When one impact of a neutral 14 eV Ar atom on (0001)-oriented graphite (projectile launched 60° from the normal, aimed to miss one top-layer carbon atom by 1.38 Å and another by 1.31 Å, 0 K substrate, depths taken from the highest host atom, negative above it) is calculated with r2SCAN molecular dynamics (remark: one trajectory, not a mean), the kinetic energy of the substrate at t = 1.3 fs is 0.00 eV, the kinetic energy of the substrate at t = 9.2 fs is 0.00 eV, the kinetic energy of the substrate at t = 17.1 fs is 0.01 eV, the kinetic energy of the substrate at t = 25.1 fs is 0.05 eV, the kinetic energy of the substrate at t = 33.4 fs is 0.25 eV and the kinetic energy of the substrate at t = 42.1 fs is 0.82 eV.
We ran r2SCAN molecular dynamics on one impact of a neutral 25 eV He atom on monolayer of MoS2 (incident along the normal, on a line that passes 1.44 Å from S at the top and 1.89 Å from S at the top, slab at 0 K, depths below the host's highest atom, negative above it) (remark: one trajectory, not a mean) and found that its kinetic energy of the substrate at t = 10.3 fs is 0.27 eV, its kinetic energy of the substrate at t = 12.5 fs is 0.35 eV, its kinetic energy of the substrate at t = 17 fs is 0.40 eV, its kinetic energy of the substrate at t = 21.3 fs is 0.49 eV, its kinetic energy of the substrate at t = 23.2 fs is 0.49 eV and its kinetic energy of the substrate at t = 27.1 fs is 0.38 eV.